- TiRu6Al (Pmm2): vdW-DF-C09 ΔH_f -0.18 eV/atom
- tetragonal PtRh2Sc3 (No. 123): r2SCAN+SOC ΔH_f -1.16 eV/atom